Simulation summary

Task: estimate the rMS-RPBEl result for a tetragonal Ag5Pt(110) slab (P4/mmm, #123) (8.0 Å thick).
Answer: E_vac − EF 4.25 eV

Task: estimate the GGA-PBEsol result for a hexagonal CdEuSn(10-10) slab (P63mc, #186) (8.5 Å thick).
Answer: E_vac − EF 4.33 eV

Q: What does HSE give for a (11-20) film of YIr2O6 (about 10 Å thick (on the ordered crystal's own axes), with C for the outermost O)?
A: The E_vac − EF is 5.43 eV.

Task: estimate the MVS result for a (001) surface slab of BaCaSn (~10 Å thick, outermost Ba replaced by Pd).
Answer: E_vac − EF 3.32 eV

Q: What does MVS give for a tetragonal Nb2RuTa2(101) slab (I4/mmm, #139) (9.4 Å thick)?
A: The E_vac − EF is 3.39 eV.

Task: estimate the HSE result for a (110) surface slab of Au8Cu2Mn (film thickness ~8 Å, plane indexed on the ordered lattice, Ag replacing the outermost Au atoms).
Answer: E_vac − EF 4.31 eV

Task: estimate the HSE result for the (001) surface of Ag8Al (I4/mmm) (4.1 Å film) (remark: doubtful).
Answer: E_vac − EF 4.23 eV

Q: What does GAM give for a hexagonal PtSc3Si2Zn3(10-10) slab (P-62m, #189) (22.5 Å thick)?
A: The E_vac − EF is 3.22 eV.

Task: estimate the r²SCAN result for an orthorhombic HfO8RuW2(010) slab (Cmm2, #35) (6.9 Å thick).
Answer: E_vac − EF 4.89 eV

Q: What does DFT-LDA give for a (001) surface slab of GeS2Sc3 (≈11-Å-thick layer, film plane {110} in the underlying cubic frame, outermost Sc exchanged for Ga)?
A: The E_vac − EF is 5.18 eV.

Task: estimate the GGA-PBEsol result for a tetragonal CaNiSb2(100) slab (P4/nmm, #129) (4.3 Å thick).
Answer: E_vac − EF 4.24 eV

Q: What does BLYP give for a tetragonal AuSi2Y2(100) slab (P4/mbm, #127) (6.8 Å thick)?
A: The E_vac − EF is 2.88 eV.